ωB97M-V/SMD//B3LYP-D4 with no outer waters run on aqueous [WO(C2H3O2)(OH)2(H2O)2], distorted octahedral, doublet, ligand bound by 1 carboxyl O; ligand, in any protonation state: acetate finished: IAO net charge q(W) = 1.90 e, IAO group charge of OAc = -0.54 e, average IAO charge per water ligand = 0.13 e, mean partial charge per coordinated hydroxide in the intrinsic atomic orbital basis = -0.46 e, IAO charge on the oxo ligand = -0.68 e, most positive H atomic charge (IAO) = 0.437 e
ωB97M-V/SMD//B3LYP-D4 with no outer waters run on [WO2(C4H4O5)(OH)]⁻ dissolved in water, distorted octahedral, singlet, ligand bound by 1 alcohol O and 2 carboxyl O, protonated at carboxyl O; ligand, in any protonation state: L-malate finished: IAO net charge q(W) = 2.04 e, intrinsic atomic orbital charge on the L-malate ligand = -1.09 e, average IAO charge per oxo ligand = -0.76 e, hydroxide ligand IAO charge = -0.43 e, most positive H atomic charge (IAO) = 0.436 e